PBE run on VFeMg₂O₆ (P4/mmm) (remark: doubtful: it includes the strain energy of another functional's geometry) finished: heat of formation = -1.8 eV/atom
PBEsol run on TlScTe2 (R-3m) (remark: doubtful: it includes the strain energy of another functional's geometry) finished: heat of formation = -0.9 eV/atom
r2SCAN run on Y₂SSe₂ (P6̄m2) (remark: doubtful: it includes the strain energy of another functional's geometry) finished: heat of formation = -2.0 eV/atom
PBE run on SnRuSr₂O₆ (P4/mmm) (remark: not the ground state) finished: heat of formation = -2.0 eV/atom